Calculated properties

According to DFT-r2SCAN, BeCa2Ge2O7 (space group P-42_1m) has a highest phonon frequency of 887 cm-1, a highest longitudinal phonon frequency at gamma of 887 cm-1, a mean phonon frequency of 411 cm-1, a Debye temperature of the mean phonon frequency of 788 K, a widest phonon gap of 79 cm-1 and a zero point energy of 76.4 meV/atom. At the DFT-r2SCAN level, SnBeAsP (space group Cc) shows a highest phonon frequency of 575 cm-1, a highest longitudinal phonon frequency at gamma of 575 cm-1, a mean phonon frequency of 271 cm-1, a Debye temperature of the mean phonon frequency of 519 K, a widest phonon gap of 119 cm-1 and a zero point energy of 50.4 meV/atom. At the r²SCAN+U level, MoNaRb2F6 (space group Fm-3m) shows a highest phonon frequency of 537 cm-1, a mean phonon frequency of 212 cm-1, a Debye temperature of the mean phonon frequency of 406 K, a widest phonon gap of 167 cm-1, a zero point energy of 39.4 meV/atom and an isochoric specific heat at 298 K of 0.551 J/(g K). At the r²SCAN+rVV10 level, V2O5 (space group C2/m) shows a highest phonon frequency of 1103 cm-1, a highest longitudinal phonon frequency at gamma of 1102 cm-1, a mean phonon frequency of 424 cm-1, a Debye temperature of the mean phonon frequency of 814 K, a widest phonon gap of 0 cm-1 and a zero point energy of 78.9 meV/atom. According to r²SCAN+rVV10, MnBi2S4 (space group Fd-3m) has a highest phonon frequency of 313 cm-1, a mean phonon frequency of 160 cm-1, a Debye temperature of the mean phonon frequency of 306 K, a widest phonon gap of 28 cm-1, a zero point energy of 29.7 meV/atom and an isochoric specific heat at 298 K of 0.273 J/(g K). According to DFT-r2SCAN, ZrCuF6 (space group P-1) has a highest phonon frequency of 658 cm-1, a highest longitudinal phonon frequency at gamma of 658 cm-1, a mean phonon frequency of 264 cm-1, a Debye temperature of the mean phonon frequency of 506 K, a widest phonon gap of 23 cm-1 and a zero point energy of 49.0 meV/atom. According to DFT-r2SCAN, La2GeS5 (space group P2_1/c) has a highest phonon frequency of 433 cm-1, a highest longitudinal phonon frequency at gamma of 433 cm-1, a mean phonon frequency of 195 cm-1, a Debye temperature of the mean phonon frequency of 373 K, a widest phonon gap of 51 cm-1 and a zero point energy of 36.2 meV/atom. According to r²SCAN+rVV10, BiSbTe3 (space group P2_1/m) has a highest phonon frequency of 172 cm-1, a highest longitudinal phonon frequency at gamma of 171 cm-1, a mean phonon frequency of 83 cm-1, a Debye temperature of the mean phonon frequency of 159 K, a widest phonon gap of 0 cm-1 and a zero point energy of 15.4 meV/atom. At the DFT-r2SCAN level, Ca5MnS6 (space group C2/m) shows a highest phonon frequency of 344 cm-1, a highest longitudinal phonon frequency at gamma of 344 cm-1, a mean phonon frequency of 195 cm-1, a Debye temperature of the mean phonon frequency of 375 K, a widest phonon gap of 0 cm-1 and a zero point energy of 36.3 meV/atom. According to DFT-r2SCAN, TaIrZnO6 (space group P4_2nm) has a highest phonon frequency of 837 cm-1, a mean phonon frequency of 363 cm-1, a Debye temperature of the mean phonon frequency of 697 K, a widest phonon gap of 52 cm-1, a zero point energy of 67.5 meV/atom and an isochoric specific heat at 298 K of 0.318 J/(g K). According to DFT-r2SCAN, TiNiSi-type NiMnSi has a highest phonon frequency of 432 cm-1, a mean phonon frequency of 255 cm-1, a Debye temperature of the mean phonon frequency of 488 K, a widest phonon gap of 71 cm-1, a zero point energy of 47.3 meV/atom and an isochoric specific heat at 298 K of 0.460 J/(g K). According to DFT-r2SCAN, VAs (space group Cmcm) has a highest phonon frequency of 332 cm-1, a mean phonon frequency of 206 cm-1, a Debye temperature of the mean phonon frequency of 394 K, a widest phonon gap of 0 cm-1, a zero point energy of 38.2 meV/atom and an isochoric specific heat at 298 K of 0.363 J/(g K).